hybrid DFT (HSE06) run on AlIn4PAs4 (space group No. 44), +2% axial strain in the [100] direction finished: a-axis lattice constant = 4.309 Å, lattice parameter b = 4.224 Å, lattice parameter c = 29.62 Å, crystallographic density D_x = 5.033 g/cm^3, nearest-neighbor distance averaged over all atoms = 2.574 Å, minimum first-shell coordination distance d_min of As = 2.496 Å